Computed values

Compound & Space group & System & Theory & Remark & Result \\
\hline
tetragonal (P42/nmc) HfO2 co-doped with 3.12 at.% In and 3.12 at.% Nb (cation basis) & - & fully relaxed, single Hf30InNbO64 SQS & HSE06 hybrid DFT & not checked against measurements; the tetragonal cell is distorted, and is tetragonal only on average & computed band-gap energy (counting any defect levels) 5.06 eV \\
rutile TiO2 with 1 Ti replaced by Sc and 1 interstitial lithium in a supercell of 8 formula units & - & lowest arrangement found, stress-free, space group P-1, the ideal rutile cell's axes a ≤ b, single domain at 0 K and fixed strain & DFT-LDA & the same calculation in r2SCAN+rVV10 missed its lab check; functionals disagree on whether it's polar; undoped rutile TiO2 comes out much too soft & mean static dielectric constant ε0 176; εa(0) 117; zero-frequency dielectric constant for E ∥ b 260; static permittivity εc 151 \\
amorphous InGaZnO4 with a low mass density of 5.53 g cm⁻³ & - & Zn atom (bonded to 5 O at 1.91 to 2.43 Å), melt-quench model no. 7, without defects & r2SCAN meta-GGA & such values missed their lab check; a learned potential made the glass; the sign means little, as η is near 1 & zinc-67 quadrupolar coupling C_Q -26.6 MHz; quadrupolar asymmetry 0.99 \\
YClI⁻ formation by electron attachment to gas-phase YCl2I with loss of a neutral chlorine atom & - & - & B2GP-PLYP-D3(BJ)//ωB97X-D3(BJ) & not checked against measurements & thermochemical reaction threshold ΔE(0 K) 3.59 eV \\
orthorhombic NiSi & Pnma & unsupported (010) film with a thickness of 0.17 nm, made, 1-atomic-layer slab, [100] transport direction, 300 K & r2SCAN meta-GGA & not checked against measurements; as cut, the layer is separate chains rather than a bonded sheet; partly reconstructed from the ideal cut & G_ball/W 1.90 G₀/nm; ballistic conductance per unit cross-sectional area 0.884 ×10¹⁵ S/m²; ballistic conductance per area normalized to the bulk value 1.36; conductivity relative to bulk at the same constant relaxation time 0.741 \\
CuAl2 & I4/mcm & Ti-H pair (Ti on Al's site and interstitial H), θ phase structure, 96-site supercell, 1.83 Å apart, sharing 3 host neighbours, H beside 3 Al & r2SCAN meta-GGA & not checked against measurements; the interaction reaches far, so further shells and periodic images may matter & binding energy of the complex (positive if association is favoured) 0.171 eV \\
the second intermediate in the aqueous cleavage of the B-N bond of B(NH2)(OH)-NHB(NH2)2 (a cluster model of boron nitride) by HF with H3O⁺ & - & 3 further explicit waters, etchant at 1 mol/L, its parts already together, associative path; at this point: adduct & B3LYP-D4/C-PCM & - & B–N distance to the leaving group 1.594 Å; B-F bond length (entering group) 1.415 Å; angle subtended at the central atom by the added group and the leaving group 107 deg \\
fcc Cu Σ5 (310)[001] symmetric tilt grain boundary with Ru segregant & - & replacing Cu, 4.95 solute atoms per nm² & DFT (PBEsol) & the functionals differ on the solute's moment & Ru impurity moment 0.00 Bohr magnetons \\
aqueous species Ti(NO3)(OH)(H2O)4²⁺ & - & pentagonal bipyramidal, singlet, ligand bound by 2 O; ligand, in any protonation state: nitrate & B3LYP-D4/C-PCM with no outer waters & - & O–H bond length for the most positively charged H 0.974 Å; ZPE correction 339.1 kJ/mol; coordination number of titanium 7 \\
Ni(111) slab with a SiH adsorbate layer & - & in-plane cell area 0.85 nm² & rev-vdW-DF2 & lies above a mixture of thinner and denser layers in rev-vdW-DF2 & work function at an adsorbate density of 10.6 nm⁻² 4.28 eV; mean atoms-in-molecules (Bader) net charge per adsorbate at 10.6 per square nanometre 0.41 e \\
the aqueous cleavage of the Ge-Ge bond of GeH2(GeH3)-GeH3 (a cluster model of germanium) by H2F3⁻ & - & 3 further explicit waters, etchant at 1 mol/L, an alternative to the lowest path found, direct path with no adduct & ωB97M-V/C-PCM//B3LYP-D4 & this method missed its lab check; ωB97M-V's barriers for Ge and SiGe are far above those from measured etch rates & Gibbs free energy barrier at 25 °C (largest rise from the reactants or any preceding minimum) 163.9 kJ/mol \\
amorphous In2O3 (a-In2O3) & - & O atom (bonded to 4 In; 3.97 Å from the defect) at interstitial H (charge -1; as H on metal; nearest metals In at 1.9 Å, In at 2.0 Å, In at 2.9 Å, In at 3.1 Å and In at 3.1 Å) & HSE06 on r2SCAN geometries & such values missed their lab check; a learned potential made the glass; usually not the lowest form at this charge & nuclear quadrupole coupling constant C_Q of ¹⁷O -1.77 MHz \\
bare Ru(0001) surface & - & reaction MoO2Cl2 → MoO2Cl* + Cl* at a full inhibitor layer of trimethoxy(propyl)silane (bound by Si(nPr)(OMe)3 → SiC6H15O3* + ½ H2; 1.9 per nm²), 1.57 nm² supercell, gas pressure 10 Pa & transition-state theory on optB88-vdW//r2SCAN+rVV10 & not checked against measurements; from a constrained structure, not a true saddle; the adsorbed precursor is ionized, so this holds only at about one per cell; the inhibitors move aside, over an unknown barrier; the rate leaves out the wait in a deeper state, so may be far too fast; the top may be a constrained point on the way into the layer; with estimated vibrations & lg(k/s⁻¹) for the reaction starting from the adsorbed state, 400 °C 7.2 \\
H interstitial in 1:1:2 (In:Ga:Zn) amorphous In-Ga-Zn oxide & - & q = +1, hydroxyl site: O coordinated by Zn (1.99 Å), In (2.27 Å), In (2.36 Å), next O 2.5 Å away from H & r2SCAN meta-GGA & a learned potential made the glass; this method's wavenumbers just missed their lab check & harmonic ν(O-H) 3722 1/cm; O–H distance 0.967 Å; QTAIM charge of H 0.56 e \\
amorphous HfO2 surface bearing 6.7 OH groups per nm² & - & trichloro(cyclopentadienyl)hafnium adsorbed on a full inhibitor layer of bis(dimethylamino)dimethylsilane (bound by SiMe2(NMe2)2 + H* → SiC4H12N* + C2H7N; 1.7 per nm²), 1.19 nm² supercell, gas pressure 10 Pa & transition-state theory on ωB97M-V//r2SCAN+rVV10 & not checked against measurements; one patch of a glass that a learned potential made; with estimated vibrations & log10(equilibrium coverage) of the molecularly adsorbed species at 250 °C, as a fraction of sites and with reactions neglected -8.5 \\
gaseous GaMe2(SiCl3)⁻ & - & doublet, anion of: dimethyl(trichlorosilyl)gallium & ωB97X-D3(BJ) & - & stockholder (Hirshfeld) charge on Ga 0.08 e; Hirshfeld charge on each CH3 ligand -0.28 e; Hirshfeld charge on the trichlorosilyl ligand -0.51 e; Hirshfeld spin on Ga 0.65; Hirshfeld spin density on each methyl ligand 0.08; Hirshfeld spin population on the trichlorosilyl ligand 0.19 \\
SiH2F2* → SiHF2* + H* on W(110) & - & - & RPBE//rev-vdW-DF2 & not checked against measurements & ΔE of reaction with adsorbates at infinite separation -0.10 eV \\
β-Ga2O3 & C2/m & Be on Ga's site, tetrahedral Ga site, charge -1, no free-carrier scattering, 1e20 defects/cm³, 300 K, relaxation-time approximation & HSE06 (partly with r2SCAN force constants) + T-matrix and Boltzmann transport & the same calculation in r2SCAN missed its lab check on dopants that give free carriers; the defect's scattering is probably a little low; the change in the bonds probably reaches beyond the atoms calculated & phonon frequency at 50% cumulative lattice thermal conductivity 2.2 THz; phonon mean free path Λ corresponding to a normalized cumulative thermal conductivity of 50% 78 nm \\
Y-substituted polar orthorhombic Hf0.5Zr0.5O2 with Y on 12.5% of cation sites and 3.12% of the O sites vacant to compensate it & - & (111) film, biaxial strain ε = -2%, one quasi-random cation arrangement in a Hf14Zr14Y4O62 cell & r2SCAN+rVV10 & - & ECN(Y) 6.9; average bond length of Y 2.279 Å; ECN(Hf) 6.5; average bond length of Hf 2.112 Å; ECN(Zr) 6.6; average bond length of Zr 2.134 Å \\
a-In–Ga–Zn–O with cation ratio In:Ga:Zn = 4:2:3 & - & O atom (neighbours Ga at 1.83 Å (which has 4 O), Zn at 1.96 Å (4 O), In at 2.10 Å (5 O)), melt-quench model no. 6, without defects & LAK ΔSCF on r2SCAN geometries & not checked against measurements; a learned potential made the glass & O 1s binding energy relative to the average for oxygen in the defect-free film 0.18 eV \\
gas-phase reaction AlMe2(OEt) → AlMe2(OH) + C2H4 & - & - & transition-state theory on r2SCAN-D4//PBE0-D3(BJ) & not checked against measurements & decadic logarithm of k∞ in s⁻¹ at a temperature of 200 °C -14.6; decadic logarithm of k∞ in s⁻¹ at a temperature of 300 °C -9.7; decadic logarithm of k∞ in s⁻¹ at a temperature of 400 °C -6.2 \\
graphene-supported Rh_4 cluster & - & adsorbed without reacting with the surface & DFT (PBEsol) & the same calculation in r2SCAN+rVV10 missed its lab check & energy of the heaped or upright form less the flat-lying form -0.72 eV \\
initially bare NiAl(110), after adsorbing 1.1 O per nm² & - & 0.92 nm² cell & RPBE//r2SCAN+rVV10 & r2SCAN+rVV10 missed its lab check on level shifts & work function 4.68 eV; work function shift with respect to the unmodified surface 0.06 eV \\
reaction Ir(C2H4)2(Cp)* + O* → Ir(cyclo[CCHCHCHCH])(C2H4)2* + OH* on Ir(211) & - & - & harmonic transition-state theory on optB88-vdW//rev-vdW-DF2 & the same calculation in rev-vdW-DF2 missed its lab check on barriers & lg(kf/s⁻¹) at 200 °C, site-normalised, unit coverages 3.9; lg(kf/s⁻¹) at 300 °C, site-normalised, unit coverages 5.7; lg(kf/s⁻¹) at 400 °C, site-normalised, unit coverages 6.9; log10 of the reverse rate constant in s⁻¹ at 300 °C, per site at unit coverages -10.3 \\
AlN(10-10), with one F on each top Al and one H on each top N & - & surface Al atom (bonded to 4 N; 2.4 Å below the surface's top heavy atom; one of 6 alike) & r2SCAN ΔSCF on r2SCAN+rVV10 geometries & its lab check passed, but had no case like this & XPS chemical shift of Al 2p3/2 from the substrate component 0.21 eV; Al 2p3/2 core-level shift excluding final-state screening, relative to the same line of the substrate -0.01 eV; final-state (screening) contribution to the Al 2p3/2 binding energy shift from the substrate line 0.22 eV \\
aqueous-phase rupture of the Si–O linkage in Si(OSiH3)F2-OSiH3, a cluster mimicking SiO2, by OH⁻ in the presence of N(CH3)4⁺ & - & with 3 extra water molecules treated explicitly, 1 mol L⁻¹ preassembled etchant, via an associative pathway & ωB97M-V/SMD//B3LYP-D4 & this method missed its lab check & gas-phase electronic energy term in the Gibbs free energy barrier ΔG‡ at 25 °C 68.3 kJ/mol; contribution of implicit solvation to the free energy of activation at 25 °C -1.3 kJ/mol; contribution of the zero-point energy change to the free energy of activation at 25 °C -3.2 kJ/mol; ΔH‡_thermal (25 °C, excl. ZPE) -3.0 kJ/mol; -TΔS term in the Gibbs free energy barrier at 25 °C 4.8 kJ/mol \\
rhombohedral LaAlO3 & - & interstitial titanium & r2SCAN with HSE06 band edges & a lower state may be missing; a further charge may be stable & lowest stable charge state q 0.00 e \\
the gas-phase dissociative ionization e⁻ + Ru(CO)4(CNMe) → Ru(CO)3(CNMe)⁺ + CO + 2 e⁻ & - & CNMe: methyl isocyanide & r2SCAN-D4//ωB97X-D3(BJ) & not checked against measurements & thermochemical reaction threshold ΔE(0 K) 8.39 eV \\
reaction SiH4* → SiH3* + H* on Si-terminated ZrSi2(021) (axes c < a < b) & - & - & rev-vdW-DF2 & DFT didn't follow the whole path & Si-H bond length in the transition state (breaking bond) 1.54 Å; magnitude of the imaginary vibrational wavenumber at the saddle point, slab kept rigid 79 1/cm; net adsorbate charge at the transition state from Bader analysis -0.13 e; ΔZPE‡ (forward) -0.02 eV \\
NH3 precursor or reactant on an unpassivated monoclinic ZrO2(-111) surface & - & molecular adsorption, coverage 0.75 nm⁻² & r2SCAN+rVV10 & - & q_ads (Bader, net) 0.07 e; vacuum level shift upon adsorption -0.56 eV \\
gaseous TaO2F & - & name: fluorodioxotantalum & PBE0-D3(BJ)//ωB97X-D3(BJ) & not checked against measurements & vertical ionization energy 10.70 eV; AIE 10.41 eV; vertical first electron affinity 2.61 eV; EA_adiab 2.68 eV; VDE of the anion 2.92 eV \\
gas-phase dissociative ionization e⁻ + Pd(allyl)(OH) → Pd(allyl) + OH⁺ + 2 e⁻ & - & - & PBE0-D3(BJ)//ωB97X-D3(BJ) & not checked against measurements & thermochemical reaction threshold ΔE(0 K) 16.25 eV \\